Calculated properties

Task: estimate the r²SCAN result for hexagonal cerium cobalt boride (CeCo₃B₂) (P6/mmm).
Answer: logarithmic volume derivative of the magnetic moment 2.53 and B 201 GPa

Task: estimate the r²SCAN result for tetragonal intermetallic Zr₂CuBi₃ (P4̄m2).
Answer: elastic stiffness C11 128 GPa, elastic stiffness C12 64.4 GPa, elastic stiffness C13 60.0 GPa, elastic stiffness C33 139 GPa, elastic stiffness C44 33.6 GPa and elastic stiffness C66 76.9 GPa

Q: What does r2SCAN+SOC give for cubic cobalt titanium sulfide (CoTi₂S₄) (Fd3̄m)?
A: The spin-only magnetisation is 0.09 T.

Q: What does r2SCAN shifted to the HSE06 gap+SOC give for orthorhombic PtHBr (Ama2)?
A: The long-wavelength refractive index is 2.72, the clamped-ion dielectric permittivity ε(∞) is 7.37, the real part of the complex refractive index at 589 nm is 3.07, the long-wavelength refractive-index anisotropy is 0.849, the birefringence at 589 nm is 1.204 and the direct absorption edge (α = 1 μm⁻¹) is 2.53 eV.

Q: What does r2SCAN+U give for tetragonal rubidium plutonium tantalum oxide (Rb₂PuTa₂O₇) (I4/mmm)?
A: The ratio of absorption cross-section to particle volume for a small sphere suspended in water at wavelengths of 400 to 700 nm is 2.6 μm²/μm³ and the ratio of absorption cross-section to particle volume for a small sphere suspended in water at wavelengths of 700 to 1350 nm is 14 μm²/μm³.

Q: What does r2SCAN+U give for monoclinic lithium cobalt fluoride (Li₂Co₃F₈) (C2/m)?
A: The V/N is 11.5 Å³/atom.

Q: What does r²SCAN give for rhombohedral intermetallic CaSc₃Ni₈ (R3m)?
A: The zz component of the Ca electric-field-gradient tensor in its principal axis system is -0.13 ×10²¹ V/m², the EFG asymmetry parameter η at the Ca site is 0.00, the Ca quadrupolar coupling constant C_Q (absolute value) is 0.126 MHz and the highest-frequency Ca NQR line is 0.027 MHz.

Q: What does r²SCAN give for orthorhombic intermetallic Ba₂NiPdIn₄ (Amm2) (remark: metallic, and in good metals electrons carry most of the heat)?
A: The bulk-to-shear modulus ratio is 1.99, the v_l is 3.31 km s⁻¹, the transverse sound velocity is 1.82 km s⁻¹, the Debye sound velocity v_D is 2.03 km s⁻¹, the Θ_D is 202 K and the minimum lattice contribution to the thermal conductivity is 0.43 W/(m·K).

Task: estimate the r²SCAN result for rhombohedral nickel rhodium sulfide (Ni₃Rh₃S₈) (R3̄m).
Answer: V/N 16.0 Å³/atom

Task: estimate the r2SCAN+rVV10 result for triclinic C₁₃H₈AgF₃N₄O₃S₂ (P1̄).
Answer: ΔE_f -0.31 eV per atom

Task: estimate the r²SCAN result for tetragonal intermetallic PdAg₃Au₄ (I4/mmm).
Answer: V/N 17.0 Å³/atom

Task: estimate the r2SCAN+rVV10 result for rhombohedral rubidium yttrium gallium chloride (Rb₂YGaCl₆) (R3̄).
Answer: effective mass of holes in the a–b plane 1.1 mₑ and m_h* (∥ c) 1.4 mₑ